Calculated properties

Task: estimate the r2SCAN+rVV10 result for the reaction S-S + CH3OH → S-OCH3 + H-S of one molecule with one S-S bond in non-crystalline GeS2 (at one 2.06 Å bond picked as typical, with the attacked S bonded to 1 S and 1 Ge, and the leaving S to 2 S at an angle of 107° to the bond, before the molecule comes) (remark: a learned potential made the glass).
Answer: Bader charge on the attacked S atom -0.35 e and Bader charge q(S) of the leaving atom 0.02 e